r²SCAN run on Mo (bcc) sigma-5 (210)[001] symmetric tilt boundary containing Sb, substituting on the most open Mo site, one solute atom per 0.89 nm² (remark: this method missed its lab check) finished: segregation energy from substitutional solution in bulk molybdenum (negative when the solute is bound) = -0.77 eV